Calculated properties

| formula | symmetry | system | method | remark | result |
|---|---|---|---|---|---|
| the reaction SiH2Cl2* → SiH2Cl* + Cl* on Si-terminated MnP-type RhSi(011) (axes b < a < c) precovered with 8.8 Cl per nm² | - | 1.58 nm² cell | rev-vdW-DF2 | this method missed its lab check on clean surfaces' barriers; the layer rearranges into a higher form than its reference, and a lower one may exist; an adsorbed state may be short-lived | ETS − E(separately adsorbed products) 1.75 eV |
| non-crystalline InGaZnO4 | - | reaction Zn-O + HBr → Zn-Br + H-O of one molecule with one Zn-O bond, at one 1.97 Å bond picked as typical, with the attacked Zn bonded to 4 O, and the leaving O to 1 Zn, 1 Ga and 2 In at angles of 104°, 106° and 112° to the bond | r²SCAN+rVV10 | this method missed its lab check on reaction energies; a learned potential made the glass; other bonds change too; the search is unsure in glasses with a metal; the molecule falls apart with no barrier; includes a lasting rearrangement of the glass | G(products) − G(reactants) at 25 °C with each gas at 1 bar 1.57 eV; G(products) − G(reactants) at 400 °C with each gas at 1 bar 2.21 eV; G(products) − G(reactants) at 900 °C with each gas at 1 bar 3.05 eV |
| metathesis reaction RuF5 + BCl3 → RuClF4 + BCl2F in the gas phase | - | - | ωB97X-D3(BJ) | - | S(products) − S(reactants) at 298 K and 1 bar 6.4 J/(mol K); change in zero-point energy on reaction 1.6 kJ/mol |
| wet-chemical Si-H bond oxidation by aqueous H2O2 in a SiH(SiH3)(OH)-H cluster representing silicon | - | 3 further explicit waters, etchant at 1 mol/L, multistep oxidation | DLPNO-CCSD(T)/CBS//B3LYP-D4 plus ωB97M-V/SMD solvation | this method missed its lab check; the change with temperature is unreliable | log10 of the reaction rate per bond in 1/s from the Eyring equation at 80 °C with 1 M etchant -7.1 |
| initially bare Ag(100), after adsorbing 3.0 O per nm² | - | removal of one surface atom as AgO(g), 1.33 nm² cell | rev-vdW-DF2//r²SCAN+rVV10 | not checked against measurements; an upper bound | ΔE_removal at the most favorable site found, with any ligands drawn from the surface 4.72 eV |
| CoFe | Pm-3m | in shear on (110) along [1-11], other stresses relaxed | DFT-PBEsol | - | volumetric strain at a shear strain of 1.4% 0.0 %; volumetric strain at a shear strain of 3.5% 0.0 %; volumetric strain at a shear strain of 7% 0.0 %; volumetric strain at a shear strain of 10.5% 0.1 %; volumetric strain at a shear strain of 14% 0.1 %; volumetric strain at a shear strain of 16.2% 0.0 % |
| reaction SiH2C(CH3)(NCH3)2* → Me-amd* + SiH2* on Ni/Si-terminated NiSi(010) (axes b < a < c) | - | Me-amd: N,N'-dimethylacetamidinate | harmonic transition-state theory on optB88-vdW//rev-vdW-DF2 | the same calculation in rev-vdW-DF2 missed its lab check on barriers | base-10 logarithm of the forward reaction rate constant in s⁻¹ at 200 °C 9.6; base-10 logarithm of the forward reaction rate constant in s⁻¹ at 300 °C 10.2; base-10 logarithm of the forward reaction rate constant in s⁻¹ at 400 °C 10.7; log10 of the reverse reaction rate per site in s⁻¹ at unit coverages and 300 °C 1.8 |
| Si on C's site near the interface of nitrided SiO2 on the polar faces of 4H-SiC | - | 3.1 Å into the 4H-SiC from interface 2, the C face, (000-1), of 4H-SiC against nitrided SiO2, at a site bonded to 4 Si | DFT-HSE06 | one site in one model; a metastable level; this method missed its lab check | ε(-1/-2) − E_VBM, a-SiO2 4.74 eV; thermodynamic transition level (-1/-2), energy below the conduction band minimum of amorphous SiO2 2.73 eV |